PBEsol predicts that a Ca2BiSb(11-20) slab (R3m, no. 160) (thickness t = 7.3 Å) has a density of states within about 0.2 eV of the Fermi level of 0.651 states/eV per atom.

r2SCAN gives Au2GaSn2 (Cmc21, no. 36) a lattice constant a of 4.285 Å, a lattice constant b of 13.06 Å and a lattice constant c of 8.601 Å.